Calculated properties

[PBE] AlBN2 (P3m1), under 5 GPa pressure: cell parameter a = 2.839 Å, cell parameter along the c axis = 9.342 Å, density = 3.351 g cm⁻³, average nearest-neighbor distance = 1.656 Å, shortest B–neighbor distance in the first coordination shell = 1.517 Å, longest B–X distance (X = first-shell neighbor) = 1.720 Å